Computed values

crystal	symmetry	case	method	Ca–host binding energy for a single guest atom [eV]	voltage for inserting one calcium atom [V]	ΔV on adding one Ca atom [Å^3]	change in total cell magnetisation on addition of one calcium atom [μB]
Lu2O3	Ia-3	interstitial calcium (Ca_i)	r²SCAN	-3.99	-1.99	15.6	0.00
wurtzite GaN	P63mc	interstitial Ca	r²SCAN	-7.69	-3.84	29.7	0.00